| formula | system | functional | remark | BE(Mo 3d5/2) relative to the Fermi edge with single-line experimental calibration [eV] | binding energy offset of the molybdenum 3d5/2 photoemission peak from the substrate's own peak [eV] |
|---|---|---|---|---|---|
| adsorbate-free Mo (110) facet | surface Mo atom (bonded to H and 10 Mo, and to C of the adsorbate; level with the adsorbate-free surface's top heavy atom; one of 2 alike) beside reacted SiMe3F (split into C2H6FSi (on Mo) and CH3 (on Mo)), θ = 0.89 nm⁻² | RPBE ΔSCF on r²SCAN+rVV10 geometries | its lab check passed, but had no case like this; other products may be lower | 227.73 | -0.16 |